[r2SCAN] interstitial N near the interface of HfO2/SiO2 on Si(001) (model 2), 0.3 Å into the amorphous SiO2 from interface 3, the second interface of SiO2 with HfO2, bonded to 1 Hf + 1 O + 1 Si at charge 0, bonded to 1 O + 2 Si at charge -1 (remark: one site in one model; shallow levels aren't counted; its depth differs with its charge): charge state of lowest formation energy over the whole Si band gap = -1 e
[r2SCAN+rVV10] TiSi2O6 (amorphous), reaction Si-O + H2O → Si-OH + H-O of one molecule with one Si-O bond, reactant state with the molecule adjacent to one representative 1.61 Å bond, target Si linked to 4 O, leaving-group O linked to 1 Si and 1 Ti at 139° to that bond (remark: a learned potential made the glass; other bonds change too): partial charge of the attacked silicon from Bader analysis = 3.27 e, QTAIM charge of the leaving O atom = -1.39 e, Bader charge on the O atom of the molecule = -1.24 e, transferred-H Bader charge = 0.63 e
[r2SCAN+rVV10] otherwise hydrogen-terminated Si(110) surface, band of the bend of H bonded to two Si (one mode per cell) at the reacting site after the step SiH3* → SiH* + H2(g) (at two bonded surface atoms (Ge-SiH3 and Ge-H)), cell area 1.3 nm² (remark: not checked against measurements; the product may have lower forms): IIR per cell (E ⊥ surface) = 2.1 km/mol
[RPBE on rescaled r2SCAN geometries] Al3Ir (P63/mmc), free-standing 0.79 nm diameter [10-10] nanowire, 24 atoms per repeat, as Al18Ir6 (remark: not checked against measurements): energy per atom relative to the bulk crystal at 0 K = 0.739 eV per atom, surface excess energy based on nominal area at 0 K = 1.50 J/m^2
[HISS] cubic yttrium sesquioxide, Ge substituting for Y (GeY), at the Y site with 6 O neighbors (average distance 2.28 Å), spin moment 0 μB in the +1 charge state and 1 μB in the 0 charge state (remark: one charge is never the lowest (negative U); this method missed its lab check): (0/+) charge transition level above the VBM = 5.00 eV, (0/+) charge transition level below the CBM = 1.42 eV
[PBE0-D3(BJ)//ωB97X-D3(BJ)] gaseous YCl2(NiPr2), name: dichloro(diisopropylamido)yttrium (remark: not checked against measurements): VIE = 7.80 eV, IP_ad = 7.37 eV, EA_ad (rearranged anion structure) = 0.92 eV, vertical photodetachment energy of the anion in its rearranged form = 1.26 eV
[HSE06 on r2SCAN geometries] GaSb (F-43m) with Si on 6.25% of the Ga sites (1.1×10²¹ cm⁻³), periodic array of neutral dopants, at the undoped r2SCAN+rVV10 lattice, no spin-orbit coupling (remark: not checked against measurements; the sampled k-points may miss some valleys): Fermi level relative to the conduction band minimum of the undoped host at the same electron concentration with a jellium background = 0.612 eV
[LDA] (Ca, Ti) co-doped layered hexagonal GaN with 8.33% Ca and 8.33% Ti on the cation sites, layers held flat, epitaxially strained to the (0001) plane of the wurtzite phase at +2% biaxial strain, single Ga40Ca4Ti4N48 SQS (remark: not checked against measurements): lattice constant a = 3.276 Å, lattice constant c = 4.729 Å
[HSE06] baddeleyite (zirconium(IV) oxide), Pd substituting for Zr (PdZr), spin-polarized, total moment 1 μB at charge state +1 and 0 μB at charge state 0 (remark: the same atoms are lower as another defect; from an extrapolated curve; such values missed their lab check): Franck–Condon shift dFC in charge state +1, from the geometry of charge state 0 = 0.99 eV, S (q = +1, from the q = 0 geometry) = 27
[r2SCAN+rVV10 on rev-vdW-DF2 geometries] bare tetragonal SrTiO3(001), SrO-ended, ordered monolayer of the carboxylic acid C19H38O2 (R-COOH → RCOO* + H*, R = octadecyl, H* on a surface anion) (remark: this kind of calculation missed its lab check): surface coverage giving the lowest energy per molecule, out of 3.3 and 4.95 = 3.30 molecules/nm²
[HSE06 on r2SCAN geometries] a-InZnO (In:Zn = 1:5), Zn atom (bonded to 4 O; 2.70 Å from the defect) at an O vacancy (charge 0; the missing O was bonded to 4 Zn; nearest metals Zn at 1.6 Å, Zn at 1.8 Å, Zn at 1.8 Å, Zn at 2.2 Å and Zn at 2.7 Å) (remark: such values missed their lab check; a learned potential made the glass; it may ionize in a larger cell): ⁶⁷Zn quadrupolar coupling constant C_Q = 8.3 MHz
[HSE06 on r2SCAN geometries] amorphous Ga-Zn oxide (Ga:Zn = 1:5), Zn atom (bonded to 5 O; to 4 O without the defect; 2.74 Å from the defect) at interstitial H (charge -1; as a hydroxyl; nearest metals Zn at 2.5 Å, Zn at 2.6 Å, Zn at 2.7 Å, Zn at 2.8 Å and Zn at 2.9 Å) (remark: such values missed their lab check; a learned potential made the glass; metals trap two of the electrons, and in HSE06 such forms are almost never as stable as charge +1; includes a lasting rearrangement of the glass): ⁶⁷Zn quadrupolar coupling constant C_Q = 22.0 MHz
[r2SCAN] zinc-blende gallium(III) antimonide (F-43m), Sb on the Ga site (SbGa), charge +2, atom: Ga with 4 Sb at 2.64 to 2.68 Å, 4.4 Å from the defect: ground-state Bader charge of Ga = 0.31 e, change in Ga Bader charge relative to the perfect crystal = 0.00 e
[r2SCAN+rVV10] wurtzite Al0.67Sc0.33N(0001) film sandwiched between two Mo(110) electrodes under short-circuit boundary conditions, 8 cation planes thick, ordered alloy with zigzag chains of the rarer cation, bcc Mo strained to fit the film, abrupt single-domain model, with Ta in place of the metal of the electrode's first plane at its top interface, polarized away from the top interface (remark: not checked against measurements): out-of-plane E-field in the film (negative if depolarizing) = 4.1 MV/cm
[rev-vdW-DF2] the reaction SiH3N(CH3)2* → SiH2N(CH3)2* + H* on Si-terminated CoSi2(111) precovered with 3.6 CO per nm², 1.12 nm² cell (remark: this method missed its lab check on clean surfaces' barriers): ETS − EIS, with the adsorbed reactant as initial state = 0.60 eV
[LAK ΔSCF on r2SCAN geometries] amorphous In-Ga-Zn-O (In:Ga:Zn = 3:2:1), Zn atom (neighbours O at 1.83, 1.91 and 2.05 Å; nearest metal Ga at 3.13 Å; 2.4 Å from the defect) at an O vacancy (charge +2; the missing O was bonded to 2 In, 1 Ga and 1 Zn; nearest metals In at 2.3 Å, In at 2.3 Å, Ga at 2.3 Å, Zn at 2.4 Å and Ga at 3.6 Å) (remark: not checked against measurements; a learned potential made the glass; includes a lasting rearrangement of the glass; without the cell's charged background, about 0.2 eV higher per unit of positive charge): ΔBE(Zn 2p) relative to the Zn mean in the defect-free film = 1.38 eV
[r2SCAN+rVV10] orthorhombic (Pca2_1) Hf0.5Zr0.5O2(001) ferroelectric capacitor with W(110) electrodes at zero bias, film of 8 cation layers, cation-ordered alloy, lattice-matched bcc W, sharp interfaces and a single domain, cubic fluorite as the P = 0 reference, upward polarization, one extra H atom between bottom-counted cation planes 3 and 4, areal density (1/79) Å⁻², no net charge in the cell, plane numbering starting at the interface P points away from (remark: not checked against measurements): change in band position relative to the Fermi level in cation plane 1 on introducing the defect = -0.11 eV, change in band position relative to the Fermi level in cation plane 2 on introducing the defect = -0.29 eV, change in band position relative to the Fermi level in cation plane 3 on introducing the defect = -0.43 eV, change in band position relative to the Fermi level in cation plane 4 on introducing the defect = -0.40 eV, change in band position relative to the Fermi level in cation plane 5 on introducing the defect = -0.31 eV, change in band position relative to the Fermi level in cation plane 6 on introducing the defect = -0.21 eV
[DD-PBE0 on HSE06 geometries] wurtzite gallium mononitride, B–Mn defect pair (BGa–MnGa), charge +2, spin 1, about Cs symmetry, nucleus: Ga with 4 N at 1.92 to 2.00 Å, 3.16 Å from the atom with the most spin, mean of 2 alike (remark: the isotropic part lacks core polarization): isotropic hyperfine parameter a(⁶⁹Ga) = 30.2 MHz, Ga-69 dipolar hyperfine constant A_dip (A∥ = A_iso + 2A_dip) = 2.25 MHz
[r2SCAN+rVV10] β-Si3N4(0001) with 6.0 NH2 and 6.0 NH per nm², band of the symmetric N-H stretch of NH2 bonded to Si (one mode per cell) at the reacting site after the step N-H* + HfCl4 → N-HfCl3* + HCl, 1.5 nm² cell (remark: the product may have lower forms): average length of the stretching bonds = 1.008 Å, Cartesian IFC between the bonded atoms in the bond direction = 43.0 eV/Å²
[HSE06] α-quartz silicon(IV) oxide (P3221), Hf–O defect pair (Hf_Si–O_i), charge +2, spin 1, about C1 symmetry, nucleus: O with 1 O at 1.22 Å and 1 Si at 1.90 Å, 1.22 Å from the atom with the most spin: ¹⁷O Fermi contact term = -45.2 MHz, ¹⁷O dipolar hyperfine coupling T (A∥ = a_iso + 2T) = 33.3 MHz, CQ(¹⁷O) = -10.1 MHz, η = 0.25, site spin magnetisation (Voronoi-cell integration) = 0.707 electrons, s-projected spin magnetization within the atom's PAW sphere = 0.014 electrons
[LC-ωPBE-D3(BJ)/SMD//B3LYP-D4] aqueous cleavage of the Si-O bond of Si(C(CH3)3)(CH3)2-OSiH3 (a cluster model of a silylated oxide or low-k film) by HF with H3O⁺, microsolvated by 3 additional H2O, c(preassociated etchant) = 1 mol/L, direct path without an adduct (remark: this method missed its lab check; the change with temperature is unreliable): base-10 logarithm of the per-bond Eyring rate in s⁻¹ at 80 °C and a pre-associated etchant concentration of 1 mol L⁻¹ = -4.7
[HSE06 on r2SCAN geometries] amorphous In-Ga-Zn-O (In:Ga:Zn = 3:1:1), Ga atom (bonded to 5 O; 3.47 Å from the defect) at interstitial H (charge -1; as a hydroxyl; nearest metals Zn at 2.3 Å, In at 2.4 Å, In at 2.5 Å, In at 3.0 Å and In at 3.2 Å) (remark: such values missed their lab check; a learned potential made the glass; it may ionize in a larger cell; metals trap two of the electrons, and in HSE06 such forms are almost never as stable as charge +1): NQCC C_Q for Ga-71 = 21.6 MHz
[RPBE on PBEsol geometries] elemental tantalum (Ta) (Im-3m), H on an interstitial site at the 90° (edge) 1/2⟨111⟩ dislocation, slip vector 1/2⟨111⟩ on (110), line sense along ⟨112⟩, one defect per 8.0 Å of dislocation length (remark: the same calculation in r2SCAN missed its lab check): defect–dislocation interaction energy, with attraction counted as positive = 0.17 eV
[harmonic transition-state theory on optB88-vdW//rev-vdW-DF2] Ni(CH2CHCH2)2* scission to Ni(CH2CHCH2)(CH2CHCH)* + H* over Ni-terminated δ-phase Ni2Si (100) (lattice axes b < a < c) carrying 2.9 preadsorbed N(CH3)2 per nm², surface cell area 1.05 nm² (remark: the same calculation in rev-vdW-DF2 missed its lab check on clean surfaces' barriers; the layer rearranges into a higher form than its reference, and a lower one may exist; may be too fast, as any rise to the separated fragments isn't counted): common logarithm of the reaction probability per surface collision from the gas phase at 300 °C, layer blocking not included = -1.2
[r2SCAN+rVV10] otherwise H-covered 2×1 surface of 3C-SiC(001), reaction SiH4(g) → SiH3* + H* (dissociative adsorption) at the two atoms of one dimer (bare Si and bare Si), 1.52 nm² surface cell (remark: not checked against measurements): energy of adsorption before reaction, with negative values for bound states = -0.52 eV, reaction energy relative to the separated reactants = -3.08 eV
[HSE06] monoclinic hafnium(IV) oxide (P21/c), C–Ca defect pair (CO–CaHf), charge -1, spin 1/2, on the O site with 3 Hf at a mean 2.08 Å, about C1 symmetry, nucleus: Hf with 6 O at 2.03 to 2.28 Å and 1 C at 2.22 Å, 2.22 Å from the atom with the most spin (remark: the isotropic part lacks core polarization): ¹⁷⁷Hf Fermi contact hyperfine interaction = -20.0 MHz, ¹⁷⁷Hf dipolar HFC A_dip (A∥ = A_iso + 2A_dip) = 1.36 MHz
[rev-vdW-DF2] CHC(O)CHCC/Rh(100): q_Bader(ads) = -0.86 e, ΔΦ_ads at an area of 1.16 nm² per adsorbate = -0.21 eV, largest harmonic frequency of the adsorbed species = 3074 cm⁻¹
[PBE0-D3(BJ)//ωB97X-D3(BJ)] gas-phase abstraction pathway from IrH(PF3)4 + NH2 to Ir(PF3)4 + NH3 (remark: the same calculation in ωB97M-V missed its lab check on activation energies; strong spin-orbit coupling is left out): activation enthalpy at 298 K relative to the separated reactants on the doublet surface = -14.0 kJ mol⁻¹
[r2SCAN] C (Fd-3m), N on C's site next to a vacancy of C, net spin 1 μB at charge 0 and 2 μB at charge -1 (remark: may be a broken-symmetry spin state; such values missed their lab check): Franck–Condon shift dFC in charge state 0, from the geometry of charge state -1 = 0.10 eV, S (q = 0, from the q = -1 geometry) = 1.2, effective vibrational energy ħΩ of the charge 0 state along the 0/-1 configuration coordinate = 86 meV, Franck–Condon shift dFC in charge state -1, from the geometry of charge state 0 = 0.09 eV, S (q = -1, from the q = 0 geometry) = 1.1, effective vibrational energy ħΩ of the charge -1 state along the 0/-1 configuration coordinate = 83 meV
[HSEsol] theta-aluminum(III) oxide, Hf–Mg defect pair (HfAl–MgAl), ground-state configuration in each charge state (remark: its two charges lie on unlike sites or axes; not checked against measurements): (-/0) charge transition level above the VBM = 6.18 eV, pressure dependence of the (0/-1) level above EV, d(ET − EV)/dP = 8 meV/GPa, d(EC − ET)/dp, 0/-1 level = 37 meV/GPa
[r2SCAN] O vacancy near the interface of SiO2 on Si3N4 (model 2), 2-coordinated site (all Si) in a-SiO2, 1.3 Å away from interface 1, EF at the top of the a-Si3N4 valence band, μ set by molecular O2 (remark: one site in one model; not checked against measurements): E_f (q = 0) = 6.02 eV
[r2SCAN] a-GaZnO (Ga:Zn = 5:1), Ga atom (bonded to 4 O; 3.47 Å from the defect) at an O vacancy (charge 0; the missing O was bonded to 3 Ga; nearest metals Ga at 1.2 Å, Ga at 1.7 Å, Ga at 2.6 Å, Ga at 3.1 Å and Ga at 3.1 Å) (remark: not checked against measurements; a learned potential made the glass; includes a lasting rearrangement of the glass; with the core hole its sign may differ): Ga 1s binding energy shift in the initial-state approximation, relative to the Ga mean in the pristine film = -0.56 eV, initial-state contribution to the Ga 1s binding energy shift, referenced to the same atom with no defect present = 0.00 eV